## bare anatase TiO2(101), ordered monolayer of the phosphonic acid C11H25O4P (R-PO(OH)2 → RPO3H* + H*, R = 11-hydroxyundecyl, H* on a surface anion), 2.58 molecules per nm², 1 per cell
rev-vdW-DF2 results
remark: this kind of calculation missed its lab check
monolayer height, measured from the uncoated surface's highest atom to the molecules' highest atom with H omitted: 8.9 angstrom